Calculated properties

| Formula | System | Method | Remark | Dopant or impurity segregation energy, bulk Al substitutional site as zero (negative if trapped) [eV] |
|---|---|---|---|---|
| fcc Al Σ3(112)[1-10] symmetrical tilt grain boundary with Cu solute | on an Al site at a distance of 0.5 Å from the grain boundary plane, 1 solute atom per 0.78 nm² of boundary | r2SCAN meta-GGA | this method missed its lab check | -0.06 |